As4 Mg4 Rb1 Sc1 (P2/m) | DFT-PBE | directional harmonic mean hole mass ⟨1/mh*⟩⁻¹: 0.207 m_e
Cd2 S2 Se1 Zn1 (Imm2), +2% uniaxial strain along [100] | DFT-PBEsol | atomic volume: 24 Å³ per atom